Within rev-vdW-DF2//r²SCAN+rVV10, HBr adsorbed on hydroxylated rutile SnO2(110), with 4.7 terminal OH and 4.7 bridging OH per nm² (coverage 0.78 per nm², intact) (remark: not checked against measurements; depends on the slab's thickness; at best metastable, as a reacted form is lower in r2SCAN+rVV10) is found to have an E_ads (negative for stable adsorption) of -0.29 eV.